First-principles data

## monoclinic Ag2HgGeTe2S2 in C2, No. 5
r2SCAN results
high-frequency dielectric constant ε∞ (r2SCAN): 9.74

## monoclinic ordered Zn2Ge0.125Si0.875O4 in Cm, No. 8, (011) face
r2SCAN results
E_surf: 0.8 J m-2

## FeSi-type rhenium monosilicide, (111) face
r2SCAN results
E_surf: 2.5 J m-2

## monoclinic iron germanide, (31-2) face
r2SCAN results
E_surf: 1.3 J m-2